First-principles data

polar orthorhombic (Pca2_1) Hf0.5Zr0.5O2, Al on 6.25% of cation sites, Si on 3.12% of cation sites, compensating O vacancies on 1.56% of O sites, fully relaxed Zr15Hf14Al2SiO63 supercell, one special quasi-random structure
functional: r2SCAN+rVV10
remark: the polar phase is strongly distorted
average effective coordination number of Al: 5.0
mean bond length of aluminum atoms: 1.890 Å
average effective coordination number of Hf: 6.4
mean bond length of hafnium atoms: 2.117 Å
average effective coordination number of Zr: 6.4
mean bond length of zirconium atoms: 2.133 Å

layered hexagonal (held flat) Al0.75Sc0.25N with Si on 18.8% of the cation sites and compensating vacancies on 6.25% of the cation sites, stress-free, one quasi-random Al24Sc12Si9N48 cell
functional: r2SCAN+rVV10
average effective coordination number of Al: 4.4
mean bond length of aluminum atoms: 1.947 Å
average effective coordination number of Si: 4.0
mean bond length of silicon atoms: 1.802 Å
average effective coordination number of Sc: 4.7
mean bond length of scandium atoms: 2.099 Å

Ti-substituted Al0.75Sc0.25N in the rocksalt structure (cation-site occupancy: 18.8% Ti, 6.25% compensating vacancies), fully relaxed Al24Sc12Ti9N48 supercell, one special quasi-random structure
functional: r2SCAN+rVV10
average effective coordination number of Al: 5.8
mean bond length of aluminum atoms: 2.056 Å
average effective coordination number of Sc: 5.9
mean bond length of scandium atoms: 2.163 Å
average effective coordination number of Ti: 5.3
mean bond length of titanium atoms: 2.041 Å

wurtzite AlN with Sc on 41.7% of the cation sites, (0001) film at +2% biaxial strain, one quasi-random Al28Sc20N48 cell
functional: r2SCAN+rVV10
average effective coordination number of Al: 3.9
mean bond length of aluminum atoms: 1.923 Å
average effective coordination number of Sc: 4.1
mean bond length of scandium atoms: 2.099 Å
average effective coordination number of N: 3.8
mean bond length of nitrogen atoms: 1.977 Å

Ca-Ta co-doped wurtzite AlN with 33.3% Ca and 16.7% Ta on the cation sites, fully relaxed Al24Ca16Ta8N48 supercell, one special quasi-random structure
functional: r2SCAN+rVV10
average effective coordination number of Al: 3.7
mean bond length of aluminum atoms: 1.907 Å
average effective coordination number of Ta: 4.0
mean bond length of tantalum atoms: 1.967 Å
average effective coordination number of Ca: 4.1
mean bond length of calcium atoms: 2.313 Å

zinc blende AlN with Lu on 50% of the cation sites, stress-free, one quasi-random Al24Lu24N48 cell
functional: r2SCAN+rVV10
average effective coordination number of Al: 4.0
mean bond length of aluminum atoms: 1.932 Å
average effective coordination number of Lu: 4.0
mean bond length of lutetium atoms: 2.172 Å
average effective coordination number of N: 3.6
mean bond length of nitrogen atoms: 2.013 Å

Cr-doped rocksalt AlN with 41.7% of the cation sites substituted, fully relaxed Al28Cr20N48 supercell, one special quasi-random structure
functional: r2SCAN+rVV10
remark: an electronic state is unsure
average effective coordination number of Al: 6.0
mean bond length of aluminum atoms: 2.036 Å
average effective coordination number of Cr: 6.0
mean bond length of chromium atoms: 2.066 Å
average effective coordination number of N: 6.0
mean bond length of nitrogen atoms: 2.048 Å

vacancy-compensated Mg-doped zinc-blende Al0.67Sc0.33N (6.25% of cation sites substituted, 2.08% of N sites vacant), fully relaxed Al29Sc16Mg3N47 supercell, one special quasi-random structure
functional: r2SCAN+rVV10
average effective coordination number of Al: 3.9
mean bond length of aluminum atoms: 1.904 Å
average effective coordination number of Sc: 4.0
mean bond length of scandium atoms: 2.075 Å
average effective coordination number of Mg: 3.6
mean bond length of magnesium atoms: 2.051 Å

TiO2 (anatase, 8 f.u.) with Al on 2 of the Ti sites and 2 Li in interstitial positions, energetically most favorable arrangement found, stress-free cell (P-4m2)
functional: r2SCAN+rVV10
remark: not checked against measurements
effective CN of Al atoms: 6
maximum aluminum offset with respect to its site in the ideal structure: 0.00 Å
maximum oxygen offset with respect to its site in the ideal structure: 0.09 Å
avg. bond distance for Li: 1.915 Å
shortest bond distance involving lithium: 1.915 Å
effective CN of Li atoms: 4

wurtzite-type AlN with lutetium substituted on 33.3% of the cation sites, (0001) film, εxx = εyy = +2%, single SQS cell (Al32Lu16N48)
functional: r2SCAN+rVV10
average effective coordination number of Al: 3.9
mean bond length of aluminum atoms: 1.931 Å
average effective coordination number of Lu: 4.1
mean bond length of lutetium atoms: 2.187 Å
average effective coordination number of N: 3.6
mean bond length of nitrogen atoms: 1.979 Å

t-phase HfO2 (P42/nmc) with 12.5% Al (cation-site basis) and 3.12% compensating O vacancies (O-site basis), polar-phase (001) in-plane lattice, ε∥ = -2%, this phase in its lowest-energy epitaxial orientation, single quasirandom Hf28Al4O62 supercell
functional: r2SCAN+rVV10
remark: the tetragonal cell is distorted, and is tetragonal only on average
average effective coordination number of Al: 4.2
mean bond length of aluminum atoms: 1.798 Å
average effective coordination number of Hf: 6.5
mean bond length of hafnium atoms: 2.119 Å
average effective coordination number of O: 3.0
mean bond length of oxygen atoms: 2.067 Å

rutile TiO2 codoped with 2 Al_Ti and 1 Mo_Ti per 8 f.u., lowest-energy ordering found, stress-free Imm2 structure
functional: r2SCAN+rVV10
remark: not checked against measurements
effective CN of Al atoms: 5.9
maximum aluminum offset with respect to its site in the ideal structure: 0.10 Å
avg. bond distance for Mo: 1.873 Å
shortest bond distance involving molybdenum: 1.784 Å
effective CN of Mo atoms: 5.1
maximum molybdenum offset with respect to its site in the ideal structure: 0.28 Å